Simulation summary

LAK ΔSCF on r²SCAN geometries gives an O atom (neighbours Zn at 1.98 Å (which has 4 O), In at 2.22 Å (5 O), In at 2.27 Å (6 O), In at 2.29 Å (5 O); 2.83 Å from the defect) at interstitial H (charge -1; as H on metal; nearest metals In at 1.7 Å, In at 2.5 Å, In at 3.1 Å, In at 3.3 Å and In at 3.4 Å) in amorphous In-Zn-O with In:Zn = 5:1 (remark: not checked against measurements; a learned potential made the glass; usually not the lowest form at this charge; includes a lasting rearrangement of the glass; without the cell's charged background, about 0.2 eV higher per unit of positive charge) an O 1s core-level shift (CLS) from the mean O binding energy in the pristine film of -0.02 eV.
DD-r²SCAN gives Mg on Zr's site next to N on O's site in monoclinic ZrO2 (space group P21/c) (in its lowest form at each charge) (remark: not checked against measurements) a V_rel (q = 0) of 1.8 Å³.